| Crystal | Symmetry | Method | Remark | Resistivity from phonons at 300 K (in the basal plane) [μΩ cm] | Resistivity from phonons at 300 K (along c) [μΩ cm] | Electron-phonon coupling constant λ | Electrons' mean free path at 300 K [nm] |
|---|---|---|---|---|---|---|---|
| In2NAs | P3m1 | DFT (r2SCAN) | doubtful | 52.86 | 87.56 | 0.264 | 11.02 |
| PtAuAg<sub>2</sub> | P-6m2 | DFT (r2SCAN) | - | 3.363 | 4.708 | 0.220 | 31.31 |